crystal & symmetry & case & theory & remark & surface energy per unit area [J/m2] \\
\hline
Pd2AsTe & P21/c & (010) surface, 12.9 Å film & PET-MAD-S 1.6 (machine-learned potential) & - & 0.6 \\
WMo4Si3 (tungsten molybdenum silicide) & I4/mcm & (101) surface, 10.9 Å film & DFT-PBEsol & - & 2.6 \\
Ti2MoAu & P4/mmm & (110) surface, 6.8 Å film & DFT-PBEsol & - & 2.1 \\
Ta2NbO6 & P42/mnm & (100) surface, 9.9 Å film & DFT-HSE06 & doubtful: it includes the strain energy of another functional's geometry & 1.1 \\
Ba-Ni compound BaNi3 & R-3m & (11-20) surface, 6.1 Å film & DFT-HSE06 & doubtful: it includes the strain energy of another functional's geometry & 0.5 \\
Ag-Al compound Ag2Al & P4/nmm & (100) surface, 7.1 Å film & DFT-HSE06 & doubtful: it includes the strain energy of another functional's geometry & 0.9 \\
Y-Cu-Al compound Y2Cu6Al & P-3m1 & (11-20) surface, 10.7 Å film & DFT-PBEsol & - & 1.6 \\
CaMnFeSi2 & I-4m2 & (100) surface, 3.8 Å film & DFT-PBEsol & - & 1.8 \\
Mg-Y-Pd-Al compound Mg2YPd4Al & R-3m & (10-10) surface, 5.2 Å film & DFT-HSE06 & doubtful: it includes the strain energy of another functional's geometry & 1.2 \\
Bi3SbS6 & Cmc21 & (110) surface, 8.5 Å film & DFT-PBEsol & - & 0.2 \\
Y-Pt-In compound Y2Pt2In & P4/mbm & (100) surface, 15.4 Å film & DFT-r2SCAN & - & 1.5 \\
Sc-Ni-Zn compound Sc4Ni5Zn & P4/mmm & (110) surface, 4.4 Å film & PET-OMat-S (machine-learned potential) & - & 1.1 \\
CrAsTe & P213 & (001) surface, 6.3 Å film & DFT-r2SCAN & doubtful: it includes the strain energy of another functional's geometry & 0.6 \\
Fe2PtPdNi2 & P4/mmm & (110) surface, 7.4 Å film & WC & doubtful: it includes the strain energy of another functional's geometry & 2.4 \\
Hf-Fe-Ni compound Hf6Fe5Ni & Immm & (001) surface, 13.2 Å film & HISS & doubtful: it includes the strain energy of another functional's geometry & 3.1 \\
Pd-In compound Pd2In & Pnma & (001) surface, 4.1 Å film & DFT-PBEsol & - & 1.5 \\